Simulation summary

Sr2MnO4 (I4/mmm), at 300 K by r2SCAN+U → cubic forces at classical thermal displacements percent of harmonic 14, four phonon percent of heat carrying phonons scattering 6, tunnelling percent of conductivity 2
C12H16Br2N2Na2O7S2 (C2), holes by HSE06 + SOC (remark: The holes are so heavy that they may hop rather than move in bands, which the calculation assumes) → highest power factor over relaxation time (300 K) 2.6 ×10¹⁰ W/(m K² s), highest power factor over relaxation time (600 K) 1.5 ×10¹⁰ W/(m K² s), highest power factor over relaxation time (900 K) 1.1 ×10¹⁰ W/(m K² s)
CoPdPt2O6 (Cmmm, No. 65), at a temperature of 600 K by r2SCAN+U → frequency below which heat is carried in 100 nm grains (50%) 123 cm-1, frequency below which heat is carried in 100 nm grains (90%) 389 cm-1
SrMgO2 (Pnma, No. 62), hole carriers by HSE06 + SOC → highest power factor over relaxation time (300 K) 20 ×10¹⁰ W/(m K² s), highest power factor over relaxation time (600 K) 35 ×10¹⁰ W/(m K² s), highest power factor over relaxation time (900 K) 42 ×10¹⁰ W/(m K² s)
ZrWMoO8 (P3m1, No. 156) by hybrid DFT (HSE06) → electronic permittivity 3.60, refractive index 1.90, birefringence 0.128, reflectance below the gap 0.096, electronic polarisability 18.5 Å³ per formula unit
Nb3Te2 (I4/mmm, No. 139) by DFT (r2SCAN) → electron phonon coupling lambda 0.51, three lowest branches share of lambda 27 %, superconducting temperature 1.1 K, superconducting temperature anisotropic 1.5 K, superconducting temperature by McMillan's formula 1.3 K, superconducting temperature by Allen and Dynes formula 1.4 K
antifluorite Rb2Se (Fm-3m, No. 225), electrons in the conduction band by HSE06 + SOC → Seebeck coefficient at 900 K (doping 1e+18 per cm³) -494 μV/K, Seebeck coefficient at 900 K (doping 1e+19 per cm³) -298 μV/K, Seebeck coefficient at 900 K (doping 1e+20 per cm³) -125 μV/K
rock-salt BaO (Fm-3m, No. 225) by DFT (r2SCAN) → band gap's slope at 300 K (by vibrations at a fixed lattice) -0.13 meV/K, band gap's zero point shift (by vibrations at a fixed lattice) -292 meV, band gap's shift at 300 K (by vibrations at a fixed lattice) -284 meV
HgCdTe2 (I-42d, No. 122) by r2SCAN+rVV10 → energy above hull 5 meV/atom, cohesive energy 2.10 eV/atom, density 6.81 g/cm³, formation energy with spin-orbit coupling -0.339 eV/atom
ScPtP (Pnma), holes by r2SCAN + SOC (remark: The undoped crystal's own electrons and holes change the coefficient by 10 μV/K or more up to 10²⁰ per cm³ at 300 K, up to 10²¹ at 600 K and up to 10²¹ at 900 K, and the second set's often at heavier doping and lower temperature too. Those values, of which some even have their sign reversed, hang on the overlap, and on giving electrons and holes the same relaxation time. r2SCAN can close a real gap. HSE06 gives these bands no gap) → Seebeck coefficient at 300 K (doping 1e+18 per cm³) -4 μV/K, Seebeck coefficient at 300 K (doping 1e+19 per cm³) -4 μV/K, Seebeck coefficient at 300 K (doping 1e+20 per cm³) 4 μV/K, Seebeck coefficient at 300 K (doping 1e+21 per cm³) 29 μV/K
BiMnSe3 (P21/m) by r2SCAN+rVV10 → mean phonon frequency (Bi) 71 cm-1, mean phonon frequency (Mn) 167 cm-1, mean phonon frequency (Se) 119 cm-1
MgMnSiO4 olivine, at a temperature of 300 K by r2SCAN+U → frequency below which heat is carried (50%) 86 cm-1, frequency below which heat is carried (90%) 233 cm-1
Ba3Mg2Cu2P4 (P-3m1, No. 164), at a temperature of 600 K by DFT (r2SCAN) → cubic forces at classical thermal displacements percent of harmonic 28, four phonon percent of heat carrying phonons scattering 13, tunnelling percent of conductivity 12
Rb3AlO3 (C2/m, No. 12), hole carriers by HSE06 + SOC (remark: The holes are so heavy that they may hop rather than move in bands, which the calculation assumes) → Seebeck coefficient at 600 K (doping 1e+18 per cm³) 804 μV/K, Seebeck coefficient at 600 K (doping 1e+19 per cm³) 606 μV/K, Seebeck coefficient at 600 K (doping 1e+20 per cm³) 408 μV/K, Seebeck coefficient at 600 K (doping 1e+21 per cm³) 216 μV/K
Ba4PdO6 (R-3c, No. 167), at a temperature of 600 K by DFT (r2SCAN) → lattice thermal conductivity 1.6 W/(m K), isotopically pure lattice thermal conductivity 1.6 W/(m K), lattice thermal conductivity in 100 nm grains 1.4 W/(m K), lattice thermal diffusivity 0.69 mm²/s, isochoric heat capacity 2.29 MJ/(m³ K), heat capacity weighted anharmonic linewidth percent of frequency 5.1
TaNiTe5 (Cmcm) by HSE06 + SOC → undoped conductivity over relaxation time (a, 300 K) 340 ×10¹⁸ per Ω m s, undoped conductivity over relaxation time (a, 600 K) 340 ×10¹⁸ per Ω m s, undoped conductivity over relaxation time (a, 900 K) 330 ×10¹⁸ per Ω m s, undoped conductivity over relaxation time (b, 300 K) 28 ×10¹⁸ per Ω m s, undoped conductivity over relaxation time (b, 600 K) 29 ×10¹⁸ per Ω m s, undoped conductivity over relaxation time (b, 900 K) 30 ×10¹⁸ per Ω m s